Calculated properties

GaInCu6Au8 [Cmmm]
functional: WC
remark: doubtful: it includes the strain energy of another functional's geometry
energy of mixing from Au4Cu3In and Au4Cu3Ga in the I4/mmm structure: 4.082 meV/atom